Within rev-vdW-DF2, NaTbO₂ (sodium terbium oxide) (I4₁/amd) (remark: 4f moments left out) is found to have a magnetization M of 0.00 μ_B/atom.
Within DFT-HSE06, trirutile NiTa₂O₆ is found to have an E_f of -2.65 eV/atom.
CeAg₂Si₂ (cerium silver silicide) (I4/mmm) was studied in DFT-r2SCAN, where its density equals 7.10 g/cm3, its signed distance to the hull of all other phases (positive above) equals -16 meV per atom, its E_coh equals 4.26 eV/atom and its DOS(E_F) equals 0.29 per eV per atom.
ZrCu₄Si₂ (zirconium copper silicide) (P4₂/mnm) was studied in DFT-r2SCAN, where its density equals 7.11 g/cm3, its signed distance to the hull of all other phases (positive above) equals -23 meV per atom, its E_coh equals 4.76 eV/atom and its DOS(E_F) equals 0.33 per eV per atom.
Within DFT-r2SCAN, stannite Cu₂ZnGeSe₄ (I4̄2m) is found to have a magnetization M of 0.00 μ_B/atom.
intermetallic Co₇Ga₃ (C2/m) (double counting: fixed, kelvin: 600) was studied in r2SCAN+DMFT at 600 K with a fixed double counting, paramagnetic, where its charge gap of the paramagnetic DMFT solution equals 0.0 eV.
Within DFT-HSE06, BaGdAgTe3 (Cmcm) is found to have a calculated E_gap of 1.43 eV.
Within RPBE, the (100) surface of Sr7Pd4 (C2/m) (slab: large) is found to have an adsorption energy of atomic oxygen at the GGA-RPBE level of -2.06 eV.
Within DFT-r2SCAN, the (001) surface of tetragonal double perovskite Ba₂HoTaO₆ is found to have an E_ads(CO) on a metal or metalloid ion of -0.45 eV.
Within derived from r2SCAN+rVV10, and from the RPA on the lowest face (on RPBE's orbitals, with r2SCAN+rVV10's relaxation), half-Heusler LiMgSb is found to have a RPA Griffith toughness of 0.297 MPa √m.
A neutral Te vacancy in α-GaGeTe (Te-rich conditions) was studied in DFT-r2SCAN, where its defect formation energy equals 2.70 eV.
The (112̄0) surface of intermetallic Ca₂OsAl₃ (P6₃/mmc) was studied in DFT-r2SCAN, where its γ_surf equals 1.14 J/m2.
Within DFT-r2SCAN, Ba₃InN (barium indium nitride) (C2/m) is found to have a minimum site-exchange energy of two unlike atoms of 2.20 eV.
Within rev-vdW-DF2, YBiTe3 (R3m) is found to have a density of 6.60 g/cm3 and a signed distance to the hull of all other phases (positive above) of 22 meV per atom. As measured, YBiTe3 (Bi2Te2S type, R-3m) has a density of 6.78 g/cm³ (directly measured density).
SnSi₂O₆ (C2/c) was studied in G₀W₀@r2SCAN (with r2SCAN's spin-orbit coupling added), where its minimum vertical band gap from one-shot GW with spin-orbit coupling equals 6.76 eV and its calculated G₀W₀+SOC gap difference E_g(direct) − E_g(fundamental) equals 0.07 eV.
The (010) surface of intermetallic Ba₃Zn₂Ga (C2/c) was studied in DFT-r2SCAN, where its γ_surf equals 0.37 J/m2.